V6SiC4 (Cmcm) / r²SCAN / V–C nearest-neighbor distance: 1.95 Å / V–Si nearest-neighbor distance: 2.41 Å
Cs2CeCl6 (P-3m1) / r2SCAN+rVV10 / Ce–Cl nearest-neighbor distance: 2.62 Å / Cs–Cl nearest-neighbor distance: 3.62 Å
RaEuCl4 (P4/mmm) / r2SCAN+rVV10 / Eu–Cl nearest-neighbor distance: 3.04 Å / Ra–Cl nearest-neighbor distance: 3.19 Å
Mg2MnSbO6 (P1) / r2SCAN+U / Mn–O nearest-neighbor distance: 1.91 Å / Sb–O nearest-neighbor distance: 1.93 Å / Mg–O nearest-neighbor distance: 2.00 Å
TiNbZn2 (P4/mmm) / r²SCAN / Nb–Zn nearest-neighbor distance: 2.79 Å / Ti–Zn nearest-neighbor distance: 2.79 Å
PdCuSb2 (P-3m1) / r²SCAN / Pd–Cu nearest-neighbor distance: 2.64 Å / Pd–Sb nearest-neighbor distance: 2.75 Å
Y3Ir2PtIn2Sn (Amm2) / r²SCAN / Pt–Sn nearest-neighbor distance: 2.75 Å / Pt–In nearest-neighbor distance: 2.78 Å / Ir–Sn nearest-neighbor distance: 2.79 Å / Y–Ir nearest-neighbor distance: 2.98 Å
SrMnPuO6 (P-31c) / r²SCAN / Mn–O nearest-neighbor distance: 1.90 Å / Pu–O nearest-neighbor distance: 2.06 Å / Sr–O nearest-neighbor distance: 2.53 Å
NiCu3Al6 (P3m1) / r²SCAN / Ni–Al nearest-neighbor distance: 2.39 Å / Cu–Al nearest-neighbor distance: 2.42 Å
C6H8CaO7 (C2/m) / r2SCAN+rVV10 / H–O nearest-neighbor distance: 0.97 Å / H–C nearest-neighbor distance: 1.08 Å / C–O nearest-neighbor distance: 1.26 Å / Ca–O nearest-neighbor distance: 2.36 Å
Pd2AgSn (Fm-3m) / r²SCAN / Pd–Ag nearest-neighbor distance: 2.79 Å / Pd–Sn nearest-neighbor distance: 2.79 Å
Nb2Ir2GeSi (Pm) / r²SCAN / Ir–Si nearest-neighbor distance: 2.54 Å / Nb–Ir nearest-neighbor distance: 2.54 Å / Ir–Ge nearest-neighbor distance: 2.58 Å
CuInSn (F-43m) / r²SCAN / Cu–In nearest-neighbor distance: 2.75 Å / Cu–Sn nearest-neighbor distance: 2.75 Å
CaMgGe (Pnma) / r²SCAN / Mg–Ge nearest-neighbor distance: 2.75 Å / Ca–Ge nearest-neighbor distance: 3.09 Å
CaRuRhAs2 (I-4m2) / r²SCAN / Rh–As nearest-neighbor distance: 2.42 Å / Ru–As nearest-neighbor distance: 2.42 Å / Ca–As nearest-neighbor distance: 3.24 Å
Na2NdBiS4 (P2/m) / r²SCAN / Bi–S nearest-neighbor distance: 2.83 Å / Nd–S nearest-neighbor distance: 2.84 Å / Na–S nearest-neighbor distance: 2.94 Å
Pd6Zn5 (Immm) / r²SCAN / Pd–Zn nearest-neighbor distance: 2.57 Å
CuCoF5 (C2/c) / r2SCAN+U / Co–F nearest-neighbor distance: 1.86 Å / Cu–F nearest-neighbor distance: 1.88 Å
ScTi2Ni2 (P4/mbm) / r²SCAN / Ti–Ni nearest-neighbor distance: 2.55 Å / Sc–Ni nearest-neighbor distance: 2.81 Å
La5RuSn2 (Pbam) / r²SCAN / La–Ru nearest-neighbor distance: 2.69 Å / La–Sn nearest-neighbor distance: 3.31 Å
Cu2FeO4 (I41/amd) / r2SCAN+U / Cu–O nearest-neighbor distance: 1.89 Å / Fe–O nearest-neighbor distance: 1.89 Å
Li2PdH4 (I4/mmm) / r²SCAN / Pd–H nearest-neighbor distance: 1.63 Å / Li–H nearest-neighbor distance: 2.22 Å
Sr4Mn3O10 (I4/mmm) / r2SCAN+U / Mn–O nearest-neighbor distance: 1.90 Å / Sr–O nearest-neighbor distance: 2.51 Å
LaYAg2 (P4/mmm) / r²SCAN / Y–Ag nearest-neighbor distance: 3.10 Å / La–Ag nearest-neighbor distance: 3.35 Å